First-principles data

Q: What does DFT (PBEsol) give for the Cu₃InO₂(0001) surface in R-3m (9.8 Å slab)?
A: The work function is 4.62 eV.